First-principles data

With r²SCAN, we obtain for ordered Mg0.5Hg0.5O in #15 a B/G of 2.38, a v_l of 4.44 km/s, a v_t of 2.30 km/s, a Debye sound velocity v_D of 2.58 km/s, a θ_D of 326 K and a lower limit of lattice thermal conductivity of 0.91 W m⁻¹ K⁻¹.

With r²SCAN, we obtain for Nd2Zn6Ge3 in #189 (remark: metallic, and in good metals electrons carry most of the heat) a B/G of 1.48, a v_l of 4.73 km/s, a v_t of 2.82 km/s, a Debye sound velocity v_D of 3.12 km/s, a θ_D of 351 K and a lower limit of lattice thermal conductivity of 0.82 W m⁻¹ K⁻¹.